| formula | space group | system | method | result |
|---|---|---|---|---|
| molybdenum aluminum gallium antimonide (Mo$_3$Al$_2$GaSb$_3$) | Fmm2 | - | DFT-PBEsol | polycrystalline longitudinal sound velocity 6.118 km s⁻¹; speed of sound (shear waves, polycrystal) 3.787 km s⁻¹; Debye temperature from elastic constants 484.8 K |
| tin copper oxide (Sn$_3$CuO$_4$) | Amm2 | - | vdW-DF3-opt2 | volume 18 Å3/atom |
| calcium bismuth zirconium oxide (CaBi$_2$ZrO$_6$) | R3 | at p = 4.5 GPa | MACE-MPA-0 (machine-learned potential) | volume 15 Å3/atom |
| Ba-Ca-Zn compound BaCa$_2$Zn$_2$ | Cmmm | - | DFT-PBEsol | softest optical mode frequency at q = 0 (negative if unstable) 55.26 cm-1 |